DFT results

Interstitial Cl in RhAl [Pm-3m] was studied in r2SCAN meta-GGA, where its relaxation volume (216-site supercell) equals 28.1 Å³, its distance from the defect atom to the nearest Al atom equals 2.10 Å and its Bader charge of the Cl defect atom equals -1.04 e.
F in an interstitial position in cubic W (tungsten) [#223] (most stable position, F coordination: 5 W) was studied in r2SCAN meta-GGA (remark: rough, from a coarse k-mesh), where its relaxation volume equals 8.5 Å³.
Within DFT (PBEsol), a substitutional Mo impurity at the Al site in B2 nickel monoaluminide (remark: not checked against measurements) is found to have a relaxation volume of 4.2 Å³, a slope of the formation energy with tensile biaxial strain in the (001) plane of -32 meV/% and a slope of the formation energy with tensile strain under uniaxial stress along [100] of -10 meV/%.
Be in an interstitial position in diamond-cubic germanium [#227] (in the lowest-lying minimum on its diffusion path) was studied in HSE06 hybrid DFT (remark: the same calculation in r2SCAN missed its lab check), where its relaxation volume (charge +2, Fermi level at the valence band top) equals 11.9 Å³ and its relaxation volume (charge +2, Fermi level at the conduction band bottom) equals 28.2 Å³.
Within r2SCAN meta-GGA, Ta on Ag's site in Ag [Fm-3m] (remark: the same calculation in PBEsol missed its lab check) is found to have a relaxation volume of 0.3 Å³, a slope of the formation energy with tensile biaxial strain in the (111) plane of -2 meV/% and a slope of the formation energy with tensile strain under uniaxial stress along [100] of 0 meV/%.
Within DFT (PBEsol), a substitutional Ge impurity at the Si site in CaF2-type cobalt disilicide (remark: not checked against measurements) is found to have a relaxation volume of 2.7 Å³, a slope of the formation energy with tensile biaxial strain in the (001) plane of -25 meV/% and a slope of the formation energy with tensile strain under uniaxial stress along [100] of -8 meV/%.
A Cr substitutional in fcc aluminum was studied in r2SCAN meta-GGA (remark: the same calculation in PBEsol missed its lab check), where its relaxation volume equals -3.4 Å³, its slope of the formation energy with tensile biaxial strain in the (111) plane equals 23 meV/% and its slope of the formation energy with tensile strain under uniaxial stress along [100] equals 7 meV/%.
Within DD-r2SCAN, In on Ga's site in β-Ga2O3 [C2/m] (in its lowest form at each charge) (remark: not checked against measurements) is found to have a relaxation volume (charge 0) of 8.4 Å³, a slope of the formation energy with tensile biaxial strain in the (001) plane (charge 0) of -156 meV/% and a slope of the formation energy with tensile strain under uniaxial stress along [100] (charge 0) of -33 meV/%.
A substitutional Zn impurity at the Al site in L12 scandium trialuminide [#221] was studied in DFT (PBEsol) (remark: not checked against measurements), where its relaxation volume equals -1.5 Å³, its slope of the formation energy with tensile biaxial strain in the (001) plane (minimum over orientations) equals 8 meV/%, its slope of the formation energy with tensile biaxial strain in the (001) plane (maximum over orientations) equals 16 meV/%, its slope of the formation energy with tensile strain under uniaxial stress along [100] (minimum over orientations) equals 3 meV/% and its slope of the formation energy with tensile strain under uniaxial stress along [100] (maximum over orientations) equals 10 meV/%.
Within HSE06 hybrid DFT, Sn on Mg's site in MgO [Fm-3m] (in its lowest form at each charge) (remark: not checked against measurements) is found to have a relaxation volume (charge 0) of 17.3 Å³, a slope of the formation energy with tensile biaxial strain in the (001) plane (charge 0) of -246 meV/% and a slope of the formation energy with tensile strain under uniaxial stress along [110] (charge 0) of -117 meV/%.
Within r2SCAN meta-GGA, Zr in an interstitial position in 4H-silicon carbide (in the lowest-lying minimum on its diffusion path) (remark: not checked against measurements) is found to have a relaxation volume (charge 0) of 23.2 Å³.
Pt in an interstitial position in wurtzite gallium(III) nitride [#186] (lowest formation energy configuration for each q) was studied in DD-r2SCAN (remark: not checked against measurements), where its relaxation volume (charge +2, Fermi level at the valence band top) equals 22.7 Å³, its relaxation volume (charge +2, Fermi level at the conduction band bottom) equals 34.7 Å³, its slope of the formation energy with tensile biaxial strain in the (001) plane (charge +2, Fermi level at the valence band top) equals -457 meV/%, its slope of the formation energy with tensile strain under uniaxial stress along [100] (charge +2, Fermi level at the valence band top, minimum over orientations) equals -157 meV/% and its slope of the formation energy with tensile strain under uniaxial stress along [100] (charge +2, Fermi level at the valence band top, maximum over orientations) equals -148 meV/%.